When a Cl atom (bonded to Si of the surface; one of 2 alike) of reacted Si2Cl6 (split into Cl4Si2 (on Ni and Si) and 2 × Cl (on Si)) on clean NiSi(010) slab (Miller indices referred to the Pnma cell with b shortest) (adsorbate coverage of 0.89 per nm²) is calculated with PBEsol ΔSCF on r2SCAN+rVV10 geometries (remark: not checked against measurements; the thin slab distorts; the surface is metastable, as it has a lower form; other products may be lower), the Cl 2p3/2 core-electron binding energy shift (ΔCEBE) relative to Cl bound to Si in an isolated Si2Cl6 molecule once the adsorbate-free substrate's work function is added is -3.05 eV.
We ran PBEsol at r2SCAN's lattice on C on Si's site next to Sn on Si's site in diamond cubic Si (Fd-3m) (charge 0, C3v symmetry, local vibrational mode: the 2nd highest of 2) and found that its harmonic mode frequency ω (64-site supercell, Brillouin zone sampled at one point) is 550 cm⁻¹.
We ran transition-state theory on r2SCAN+rVV10 on the reaction HfCl4 → HfCl3* + Cl* at a full inhibitor layer of trimethoxy(propyl)silane (bound by Si(nPr)(OMe)3 + H* → SiC5H13O2* + CH4O; 2.5 per nm²) on a-HfO2 with an OH site density of 6.7 sites/nm² (1.19 nm² supercell, gas pressure 10 Pa) (remark: not checked against measurements; from a constrained structure, not a true saddle; in the adsorbed product the ligand only bridges to the surface; one patch of a glass that a learned potential made; the top may be a constrained point on the way into the layer; with estimated vibrations) and found that its log10 of the back-reaction rate constant in s⁻¹ at 250 °C is 4.4.
When the gas-phase ligand exchange Ru(Me-amd)2(CO)2 + BH3 → RuH(Me-amd)(CO)2 + BH2N(C(CH3)(NCH3))(CH3) (Me-amd: N,N'-dimethylacetamidinate) is calculated with ωB97X-D3(BJ) (ωB97X-V for some structures), the entropy of reaction at 298 K and 1 bar is 48.6 J/(mol K) and the ZPE correction to ΔH_rxn is 9.5 kJ/mol.